First-principles data

- pristine (10-10) facet of β-phase Si3N4, Cl atom (bonded to Si, and to Si of the surface) of intact adsorbed SiCl4, adsorbed at an areal density of 0.76/nm²: r2SCAN+rVV10 (remark: at best metastable, as a reacted form is lower) Cl–Si bond length 2.14 Å, length of the Cl-Si bond to the substrate 2.39 Å, height above the topmost non-hydrogen atom of the adsorbate-free surface 2.5 Å
- adsorbate-free W (110) facet, Cl atom (bonded to Si, and to W of the surface; one of 4 alike) of intact adsorbed Si2Cl6, adsorbed at an areal density of 0.88/nm²: r2SCAN+rVV10 (remark: at best metastable, as a reacted form is lower) Cl–Si bond length 2.07 Å, length of the Cl-W bond to the substrate 2.78 Å, height above the topmost non-hydrogen atom of the adsorbate-free surface 2.8 Å